Calculated properties

crystal  space group  case  theory  remark  result
naquite (FeSi)  -  under biaxial strain of +2% in the (111) plane, other dimensions fixed  r²SCAN+rVV10  -  E(ε) − E(0) 15.20 meV per atom; mean in-plane normal stress in the tension-positive convention 11.05 GPa
Si2GeSn  R3m  [11-20] axis strained uniaxially by -0.5%  CHGNet 0.3.0 (machine-learned potential)  doubtful: it relaxed to a cell whose proportions differ from the given one's by over 8%  E(ε) − E(0) 0.044 meV per atom; uniaxial stress (tension positive) -0.096 GPa
Hg4Zn4S7Se  P3m1  [0001] axis strained uniaxially by -3%  PBE  -  E(ε) − E(0) 5.764 meV per atom; uniaxial stress (tension positive) -2.523 GPa
SrAuAs  P63/mmc  -3% biaxial strain in the (10-10) plane  r2SCAN  -  E(ε) − E(0) 17.49 meV per atom; mean in-plane normal stress in the tension-positive convention -3.915 GPa
cubic Cs3AlF6  -  +2% axial strain along [111] at fixed cross-section  PBEsol  -  E(ε) − E(0) 0.892 meV per atom; uniaxial stress (tension positive) 0.660 GPa
TaInSe2  P-6m2  +1.5% shear deformation between [0001] and [1-100]  MACE-MPA-0 (machine-learned potential)  -  E(ε) − E(0) 0.172 meV per atom; τ_shear 0.153 GPa
Al2NP  P3m1  ε_biax = -2% in the (0001) plane  PBEsol  -  E(ε) − E(0) 8.098 meV per atom; mean in-plane normal stress in the tension-positive convention -4.573 GPa
SnSi3  R3m  [0001] axis strained uniaxially by -3%  PBEsol  -  E(ε) − E(0) 9.493 meV per atom; uniaxial stress (tension positive) -4.315 GPa